Calculated properties

formula  symmetry  case  functional  lattice parameter along the a axis [Å]  cell length c [Å]  ⟨d_NN⟩ (dopant site, 3-fold coordination) [Å]  relative change in volume per atom [%]
Ba3W2O9  R-3c  As substituting for W, 1 of 4 replaced  HSE  10.12  14.18  1.741  -0.050